Calculated properties

Formula, Symmetry, lab value, Functional, Result
AlPt₉Co₄Fe₂, "P4/mmm, #123", -, r²SCAN, theoretical density 15.86 g cm⁻³; decomposition energy ΔE_d (compound minus competing phases) 40 meV atom⁻¹; atomization energy per atom 5.51 eV per atom; DOS at E_F 0.41 per eV per atom
MgSn₂F₁₀·2H₂O, "P1̄, #2", -, r2SCAN+rVV10, theoretical density 3.95 g cm⁻³; decomposition energy ΔE_d (compound minus competing phases) -10 meV atom⁻¹; atomization energy per atom 4.14 eV per atom
Ba2La3ZnS4, I4/mmm, -, r²SCAN, theoretical density 5.01 g cm⁻³; decomposition energy ΔE_d (compound minus competing phases) 103 meV atom⁻¹; atomization energy per atom 4.82 eV per atom; DOS at E_F 0.50 per eV per atom
ZnRh₂Co, "Fm3̄m, #225", -, r²SCAN, theoretical density 10.40 g cm⁻³; decomposition energy ΔE_d (compound minus competing phases) 17 meV atom⁻¹; atomization energy per atom 4.48 eV per atom; DOS at E_F 0.80 per eV per atom
Zr₃Hf₄SbO₁₆, "P1, #1", -, r²SCAN, theoretical density 8.23 g cm⁻³; decomposition energy ΔE_d (compound minus competing phases) 58 meV atom⁻¹; atomization energy per atom 7.21 eV per atom
YPt4Zn, F-43m, -, GGA-PBEsol, theoretical density 14.98 g cm⁻³; decomposition energy ΔE_d (compound minus competing phases) 111 meV atom⁻¹; DOS at E_F 0.36 per eV per atom
Se₃₃S₄, "C2, #5", -, r2SCAN+rVV10, theoretical density 4.50 g cm⁻³; decomposition energy ΔE_d (compound minus competing phases) 14 meV atom⁻¹; atomization energy per atom 2.73 eV per atom
LuZr2TaPbC3, P-6m2, -, r²SCAN, theoretical density 10.46 g cm⁻³; decomposition energy ΔE_d (compound minus competing phases) 15 meV atom⁻¹; atomization energy per atom 6.99 eV per atom; DOS at E_F 0.27 per eV per atom
Cd3TeSe2, I-4m2, -, r2SCAN+rVV10, theoretical density 5.68 g cm⁻³; decomposition energy ΔE_d (compound minus competing phases) 12 meV atom⁻¹; atomization energy per atom 2.63 eV per atom
SF₈, "C2/c, #15", -, r2SCAN+rVV10, theoretical density 2.72 g cm⁻³; decomposition energy ΔE_d (compound minus competing phases) 7 meV atom⁻¹; atomization energy per atom 2.67 eV per atom
InRh₂Y, "Fm3̄m, #225", -, r²SCAN, theoretical density 9.47 g cm⁻³; decomposition energy ΔE_d (compound minus competing phases) -44 meV atom⁻¹; atomization energy per atom 5.16 eV per atom; DOS at E_F 0.25 per eV per atom
Bi₇Rb₆Te₁₄, "P3̄m1, #164", -, r2SCAN+rVV10, theoretical density 6.13 g cm⁻³; decomposition energy ΔE_d (compound minus competing phases) 28 meV atom⁻¹; atomization energy per atom 2.79 eV per atom; DOS at E_F 0.25 per eV per atom
Bi₂O₃, "Fd3̄m, #227", "Bi2O3 (P21/c): cohesive energy 1735.6 kJ/mol (298 K, enthalpy of atomisation at 298.15 K); Bi2O3 (α (bismite), P21/c): density 9.371 g/cm³ (298 K, X-ray density)", r²SCAN, theoretical density 8.54 g cm⁻³; decomposition energy ΔE_d (compound minus competing phases) 36 meV atom⁻¹; atomization energy per atom 3.86 eV per atom
Ti11OsO24, C222, -, r2SCAN+U, theoretical density 4.40 g cm⁻³; decomposition energy ΔE_d (compound minus competing phases) 34 meV atom⁻¹
Ca6NiCu5As6, P-62m, -, HSE, theoretical density 4.92 g cm⁻³; decomposition energy ΔE_d (compound minus competing phases) 12 meV atom⁻¹
AlSi₁₂C₁₂NH, "P3̄m1, #164", -, r²SCAN, theoretical density 3.10 g cm⁻³; decomposition energy ΔE_d (compound minus competing phases) 26 meV atom⁻¹; atomization energy per atom 6.22 eV per atom